First-principles data

Calculations on the Ir(111)/Pca2_1-Hf0.5Zr0.5O2(111)/Ir(111) junction in short circuit (6 cation planes thick, ordered alloy, fcc Ir strained to fit the film, abrupt single-domain model, polarization counted from cubic fluorite, with 1/2 O removed and 1/2 F added for each outermost cation at its top interface, polarized toward the top interface, at the interface that the polarization points toward) with r²SCAN+rVV10 (remark: not checked against measurements) yield a number of contacts from film Zr to electrode Ir, normalized by interface area of 15.5 per nm², a shortest contact distance between film Zr and electrode Ir atoms of 2.86 angstrom and a mean contact distance between the film's zirconium and the electrode's iridium atoms of 3.22 angstrom.